Computed values

β-Ga2O3 (C2/m) with Ti on 4.17% of the Ga sites (1.6×10²¹ cm⁻³), periodic array of neutral dopants, site beside 6 O, at the undoped r2SCAN lattice, site symmetry m, no spin-orbit coupling by DFT-r2SCAN (remark: the same calculation in HSE06 missed its lab check; dopant states pin the Fermi level, so the carrier count is an estimate) → EF relative to the VB edge 3.372 eV, doping-induced increase in optical bandgap 0.408 eV